| Crystal | Case | Functional | Remark | Base-10 logarithm of the forward reaction rate constant (s⁻¹) from the adsorbed complex at 100 °C | Base-10 logarithm of the forward reaction rate constant (s⁻¹) from the adsorbed complex at 200 °C | Base-10 logarithm of the forward reaction rate constant (s⁻¹) from the adsorbed complex at 300 °C | Base-10 logarithm of the forward reaction rate constant (s⁻¹) from the adsorbed complex at 400 °C |
|---|---|---|---|---|---|---|---|
| hydroxylated α-cristobalite SiO2(101) (single silanols, 4.9 OH/nm²) | reaction O-Al(OMe)2* + H2O → O-Al(OH)(OMe)* + MeOH (co-reactant's ligand exchange; following O-H* + Al(OMe)3 → O-Al(OMe)2* + MeOH; the grafted Al is bonded to one O and one OH of the surface), 1.63 nm² surface cell | transition-state theory on HSE06-D3(BJ)//r²SCAN+rVV10 | r2SCAN+rVV10 missed its lab check on barriers; the products lie above the transition state | 8.2 | 9.0 | 9.5 | 9.8 |